{"compound": "inverse perovskite Sr3GeO", "space_group": "Pnma", "method": "r²SCAN and r²SCAN+rVV10", "ω_LO,max [cm^-1]": 371}
{"compound": "La2ScAlS6 (lanthanum scandium aluminum sulfide)", "space_group": "P21/c", "method": "r2SCAN", "ω_LO,max [cm^-1]": 410}